First-principles data

| formula | theory | remark | E_seg relative to the most stable bulk Ru site (negative = bound) [eV] |
|---|---|---|---|
| Mo diffusion along the (11-23)[1-100] symmetric tilt grain boundary in hcp Ru | PBEsol | the same calculation in r2SCAN missed its lab check | -0.38 |